When the (11-20) surface of Cd5SeTe4 in R3m (9.1 Å film) is calculated with PBEsol, the average nearest-neighbor distance ⟨dNN⟩ is 2.719 Å, the film thickness t from the outermost nuclear positions is 7.457 Å and the shortest interatomic distance d_min is 2.585 Å.

When a neutral F interstitial in Ta2F in Fmmm (36-atom cell, Ta-rich) is calculated with PBEsol, the formation energy is -0.9 eV.